Compound & Case & Theory & Remark & Distance between La and its nearest C neighbour [angstrom] & Interatomic distance r(La–C) to the 2nd through 3rd closest C atoms [angstrom] & 4th shortest La–C interatomic distance [angstrom] \\
\hline
4H-silicon carbide & La_Si center, 4H, Si(k) site, neutral charge state, 1 unpaired electron & HSE06 hybrid DFT & from a small supercell, whose images affect the defect strongly & 2.28 & 2.28 & 2.31 \\